According to r²SCAN, strontium chromium aluminum oxide (Sr2CrAlO5) (space group Ima2, #46) has a magnetic moment of 0.00 μB/atom.
According to TASK, 4H-carborundum has an electron effective mass of 0.33 m_e. In experiments on it, the electron mass is 0.36 m_e (4H, 300 K).
According to MACE-MPA-0 (machine-learned potential), magnesium titanium oxide (MgTi4O8) (space group R-3m, #166) (+1.6% (0001) biaxial strain) has an energy relative to the unstrained cell of 5.576 meV/atom and a mean in-plane stress, positive in tension of 4.720 GPa.
According to GGA-PBE, AlB2P3 (space group P3m1) (-0.5% uniaxial strain along [0001]) has an energy relative to the unstrained cell of 0.351 meV/atom and a uniaxial stress, positive in tension of -1.498 GPa.
According to SevenNet-0 (machine-learned potential), Pb3GeTe4 (space group P4/mmm, #123) has a formation energy of -0.32 eV/atom.
At the GGA-PBEsol level, ordered Cd0.75Zn0.25S (space group P-43m, #215) (+1% (001) biaxial strain) (remark: doubtful) shows a static dielectric constant of 9.8.
According to PET-OMat-S (machine-learned potential), Ga3As2Sb (space group I-4m2, #119) has a bulk modulus of 53 GPa.
At the revPBE level, HfZr3O8 (space group Pmm2) (+2.4% uniaxial strain along [001]) shows a calculated band gap of 4.30 eV.
According to GGA-PBE, ordered Mg0.5Zn0.5O (space group R-3m, #166) has a shear modulus (Hill average) of 76.50 GPa, a Young's modulus (Hill average) of 197.7 GPa and an energy relative to the Pmn21 structure of 20.81 meV/atom.
At the r²SCAN level, platinum silver tin antimonide (PtAgSnSb) (space group Pmn2_1, #31) (with the lattice vectors of CoAgSnSb) shows a calculated band gap of 0.00 eV.
At the DFT-LDA level, ordered In0.5Al0.5N (space group R3m, #160) (pressure: 3 GPa) shows a calculated band gap of 0.92 eV. Experimentally, In0.5Al0.5N (alloy, wurtzite, P63mc) has an optical gap of 2.56 eV (film, sputtered on sapphire, degenerate n-type 10^20-10^21 cm-3, Burstein-Moss shifted).
At the PET-OMat-S (machine-learned potential) level, lithium vanadium chromium oxide (Li2VCrO4) (space group C2/m, #12) (+1.5% uniaxial deformation along [001]) shows an energy relative to the unstrained cell of 1.359 meV/atom and a uniaxial stress, positive in tension of 3.077 GPa.